Computed values

formula & symmetry & method & volume per atom [Å³ per atom] \\
\hline
PdPt$_{2}$Ni & Pmmm & EAM (force field) & 14 \\
A15 triniobium aluminide & Pm-3n & DFT-PBE & 17 \\